At the r2SCAN+rVV10 level, Tl2SnAs2Se6 in P-3 (remark: without LO-TO splitting) shows a highest Γ-point phonon frequency of 276 cm^-1.
According to DFT (r2SCAN), Th2O2SeS in P4/nmm has a volumetric mass density of 9.06 g/cm3, an E_hull (compound itself excluded from the hull) of 1 meV per atom and an atomization energy per atom of 7.13 eV/atom.
According to DFT (r2SCAN), CrSeCl in Pmmn has a formation energy per atom of -1.14 eV/atom.
At the DFT (r2SCAN) level, SrCu2Si2 in I4/mmm shows a solar absorptance α_s (flat surface) of 44 %, a plasmonic FOM (−Re ε/Im ε) at 800 nm of 0.72, an optical reflectance for 800 nm light of 59 %, a visible light transmission (VLT) at 10 nm film thickness of 43 %, a reflectance contrast between polarisations at 800 nm of 25 points and a ratio of the second-largest to the largest principal plasma energy of 0.84.
According to r2SCAN+rVV10, K2Mg2Si2O7 in P-31m (remark: without LO-TO splitting) has a highest Γ-point phonon frequency of 940 cm^-1.
According to DFT (r2SCAN), RbKWO4 in C2/m has a static dielectric constant of 6.7.
At the hybrid DFT (HSE06) level, SrSnS2 in Pm shows a calculated VBM–CBM gap of 0.40 eV.
At the DFT (PBEsol) level, CsTiF5 in P4/mmm shows a V/N of 19.4 Å³/atom.
According to DFT (PBEsol), YAl2Si2 in P-3m1 has a 300 K nanowire resistivity for a square cross section 8 nm on a side of 19.6 μΩ-cm.
At the the Bethe-Salpeter equation (on r2SCAN's bands, from G0W0's gap) level, bertrandite (Be4Si2O7(OH)2) (gap: G0W0) shows a calculated first bright exciton energy (based on the G0W0 gap) of 8.93 eV.
At the r2SCAN+rVV10 level, Cs2KSb in F-43m shows a V/N of 43.2 Å³/atom.
At the r2SCAN, at 0 K, by one route level, NaSmGeS4 in P21 shows a spontaneous polarization of 1.4 μC cm⁻².
According to DFT (r2SCAN), Li2MgGe3 in P2/m has a V/N of 16.8 Å³/atom.
According to a calculation of masses (PBEsol's bands fitted to HSE06's, with spin-orbit coupling), AgCuS (copper silver sulfide) in Cmcm (carriers: electrons) has a smallest HSE06 direct gap between the first and second conduction bands near the band edge of 1.04 eV.
According to hybrid DFT (HSE06), BiBO3 (bismuth orthoborate) in R3 has a calculated VBM–CBM gap of 4.17 eV.
At the DFT (r2SCAN) level, Na2PtO2 in Immm shows a formation energy per atom of -1.27 eV/atom.